DFT results

Cs2V2HBr5 [Amm2] / r²SCAN+U / site magnetic moment (max.) 1.97 μ_B / net magnetization 0.00 T / lowest energy among non-FM spin configurations, referenced to FM -121 meV per magnetic atom
FePt5Si [P4/mmm, No. 123] / DFT-r2SCAN / site magnetic moment (max.) 3.67 μ_B / net magnetization 0.00 T / magnitude of the spin polarisation of the Fermi-level density of states 0.0 % / lowest energy among non-FM spin configurations, referenced to FM -73.4 meV per magnetic atom
Mn2SnO6 [C2/m, No. 12] / r²SCAN+U / site magnetic moment (max.) 2.69 μ_B / net magnetization 0.71 T / lowest energy among non-FM spin configurations, referenced to FM -0.1 meV per magnetic atom
ordered Rb0.5K0.5F2 [P4/nbm, No. 125] / PBE0 / site magnetic moment (max.) 0.48 μ_B / net magnetization 0.21 T / lowest energy among non-FM spin configurations, referenced to FM 0.0 meV per magnetic atom
Ca2CoO3 [Fddd, No. 70] / r²SCAN+U (remark: the magnetic order is undecided) / site magnetic moment (max.) 2.66 μ_B / net magnetization 0.47 T
Cs2Mn2AsN [P4mm, No. 99] / DFT-r2SCAN / site magnetic moment (max.) 3.35 μ_B / net magnetization 0.00 T / magnitude of the spin polarisation of the Fermi-level density of states 0.0 % / lowest energy among non-FM spin configurations, referenced to FM -412.3 meV per magnetic atom
RbWMoBr7 [P1, No. 1] / r²SCAN+rVV10 / site magnetic moment (max.) 1.65 μ_B / net magnetization 0.00 T
cubic BaOsO3 / DFT-r2SCAN / site magnetic moment (max.) 0.85 μ_B / net magnetization 0.00 T / magnitude of the spin polarisation of the Fermi-level density of states 0.0 % / lowest energy among non-FM spin configurations, referenced to FM -5 meV per magnetic atom
CsMnAlF6 [Imma, No. 74] / r²SCAN+U / site magnetic moment (max.) 4.23 μ_B / net magnetization 0.00 T / lowest energy among non-FM spin configurations, referenced to FM -7 meV per magnetic atom
U3Pt7 [I4/mmm] / DFT-r2SCAN / site magnetic moment (max.) 1.93 μ_B / net magnetization 0.00 T / magnitude of the spin polarisation of the Fermi-level density of states 0.0 % / lowest energy among non-FM spin configurations, referenced to FM -36 meV per magnetic atom
Cr(OH)S [I41md, No. 109] / DFT-PBE / site magnetic moment (max.) 2.52 μ_B / net magnetization 0.00 T / lowest energy among non-FM spin configurations, referenced to FM -16 meV per magnetic atom
Ag3F8 [P-1] / DFT-r2SCAN / site magnetic moment (max.) 0.53 μ_B / net magnetization 0.07 T / lowest energy among non-FM spin configurations, referenced to FM 2.1 meV per magnetic atom